First-principles data

## CO2 on an amorphous SiO2 film surface with [OH] = 4.1 nm⁻², coverage 0.69 per nm², reacted: its C on 1 O, 1 of its O on 1 Si, inserted into a surface bond, and in the surface 1 Si-O bond opened
r2SCAN+rVV10 results
remark: this method missed its lab check; one small patch, and a learned potential made the glass; the surface is metastable, as it has a lower form; other products may be lower
reactive adsorption energy from the gas (negative if exothermic): -0.48 eV